First-principles data

When BaAu4Sb2 in R-3m is calculated with PET-OMAD-S (machine-learned potential), the E_f is -0.34 eV/atom.